Calculated properties

L10 NiCu, Pt_{Ni} defect, 6.25% Pt
functional: LDA
lattice constant a: 2.450 Å
lattice constant c: 3.524 Å
mean distance from the doped site to its 12 nearest neighbours: 2.517 Å
change in volume per atom: 1.716 %

Mg2 S1 Te3 Zn2 (space group No. 8), (010) surface, 10.6 Å film
functional: PBEsol
electron affinity: 3.48 eV

Ca1 F2 Hf1 O2 (space group No. 160), (112̄0) surface, 3.7 Å film
functional: PBE
surface energy: 0.61 J/m2

Ag9 Au1 In2 (space group No. 123), Cd_{In} defect, 1 in 4
functional: PBEsol
remark: doubtful
substitution energy: -0.02 eV

3C-SiC (space group No. 216), (110) surface, 15.5 Å film, hydrogen-capped
functional: PBE
surface energy relative to the bulk and H2 molecules: -0.093 J/m²

ordered BaSe₀.₇₅S₁.₂₅ (space group No. 1)
functional: LDA
remark: doubtful
electron effective mass: 0.25 m_e

Ag2 Al6 Ni1 Pt1 (space group No. 8), Si_{Al} defect (next to 3 Ag, 6 Al, 1 Ni and 1 Pt), 8.33% Si
functional: LDA
lattice constant a: 12.45 Å
lattice constant b: 4.220 Å
lattice constant c: 7.293 Å
mean distance from the doped site to its 11 nearest neighbours: 2.822 Å
change in volume per atom: -0.365 %

Al1 In1 N6 Sc2 Y2 (space group No. 8)
functional: LDA
remark: doubtful: it includes the strain energy of another functional's geometry
energy of mixing from Y2Sc3InN6 and Y2Al3InN6 in the C2/m structure: 39.57 meV/atom

RuNi (space group R-3m), neutral B interstitial, 32-atom cell, Ni-rich
functional: SevenNet-0 (machine-learned potential)
formation energy: -0.47 eV

Co1 F4 Mn1, film, in (100) orientation,, about 10 Å thick ({110} on the underlying tetragonal axes), with H for the outermost F
functional: PBE+U
magnetic moment: 1.33 μB/atom

ScIn3Te4, (100) film, about 8 Å thick, with Se for the outermost Te
functional: PBE
electron affinity: 4.55 eV

SnGe3Te4 (space group Cm), (010) surface, 10.6 Å film
functional: PBEsol
electron affinity: 4.24 eV